We ran r²SCAN on the nearest metal to an H on metal at an O vacancy holding one H (charge +1) in In-Ga-Zn oxide (amorphous, 3:1:1 metal atomic ratio) (remark: such values missed their lab check, which had only other elements; a learned potential made the glass; some sites include a lasting rearrangement of the glass) and found that its absolute value of C_Q(¹¹⁵In), averaged over 10 In-occupied sites is 199 MHz, its ¹¹⁵In C_Q magnitude (min. of 10 In sites) is 75 MHz, its largest ¹¹⁵In NMR quadrupolar coupling magnitude C_Q among 10 sites where the atom in question is indium is 360 MHz, its variability (1 SD) in the magnitude of the ¹¹⁵In QCC (C_Q) across 10 In-occupied sites is 95 MHz, its mean abs(C_Q) of ¹¹⁵In over 6 sites coordinated by 4 O and 1 H is 209 MHz and its mean abs(C_Q) of ¹¹⁵In over 4 sites coordinated by 5 O and 1 H is 185 MHz.

We ran LAK on r2SCAN geometries on a metal with a share of the trapped electrons at interstitial H (charge -1; with two electrons trapped on metals) in In-Ga-Zn oxide (amorphous, 2:1:2 metal atomic ratio) (remark: such values missed their lab check, which had only other elements; a learned potential made the glass; most sites may ionize in a larger cell; some sites aren't minima in HSE06; most sites include a lasting rearrangement of the glass; most sites are probably less stable than at charge +1) and found that its absolute value of C_Q(¹¹⁵In), averaged over 34 In-occupied sites is 280 MHz, its ¹¹⁵In C_Q magnitude (min. of 34 In sites) is 109 MHz, its largest ¹¹⁵In NMR quadrupolar coupling magnitude C_Q among 34 sites where the atom in question is indium is 432 MHz, its variability (1 SD) in the magnitude of the ¹¹⁵In QCC (C_Q) across 34 In-occupied sites is 81 MHz, its ¹¹⁵In NMR quadrupolar coupling magnitude abs(C_Q), averaged over the 8 sites with 3 In–O bonds each is 347 MHz and its ¹¹⁵In NMR quadrupolar coupling magnitude abs(C_Q), averaged over the 16 sites with 4 In–O bonds each is 256 MHz.